When tetragonal HfNi$_{2}$P$_{2}$ (space group I4/mmm) is calculated with MACE-MPA-0 (machine-learned potential), the min. optical phonon freq. at Γ (imag. as negative) is 81.44 1/cm.